| Compound | Symmetry | Theory | Electronic density of states near the Fermi level (within about 0.4 eV) [states/eV per atom] | Spin polarization around the Fermi energy [%] | Largest on-site spin moment [μ_B] |
|---|---|---|---|---|---|
| CoCu₆Al₃ | No. 156 | HSE06 | 0.247 | -10.51 | 1.711 |